Computed values

Ac3Cu2RuO9 in C2/m; r2SCAN+U; field gradient Vzz (Cu) 21.3 ×10²¹ V/m²; field gradient's asymmetry (Cu) 0.05; quadrupole coupling size (Cu) 113 MHz; highest NQR line (Cu) 56.7 MHz; field gradient Vzz (Ru) 4.63 ×10²¹ V/m²; field gradient's asymmetry (Ru) 0.05
CaCrCuAs2 in I-4m2; DFT-r2SCAN; field gradient Vzz (As) -6.54 ×10²¹ V/m²; field gradient's asymmetry (As) 0.19; quadrupole coupling size (As) 49.2 MHz; highest NQR line (As) 24.7 MHz
MgPd2Au6 in P4_2/mnm; DFT-r2SCAN; field gradient Vzz (Mg) 0.30 ×10²¹ V/m²; field gradient's asymmetry (Mg) 0.63; quadrupole coupling size (Mg) 1.45 MHz; highest NQR line (Mg) 0.409 MHz; field gradient Vzz (Pd) -3.25 ×10²¹ V/m²; field gradient's asymmetry (Pd) 0.20
ZrTaNi2 in Amm2; DFT-r2SCAN; field gradient Vzz (Zr) 4.05 ×10²¹ V/m²; field gradient's asymmetry (Zr) 0.77; quadrupole coupling size (Zr) 17.2 MHz; highest NQR line (Zr) 4.74 MHz; field gradient Vzz (Ta) 5.73 ×10²¹ V/m²; field gradient's asymmetry (Ta) 0.92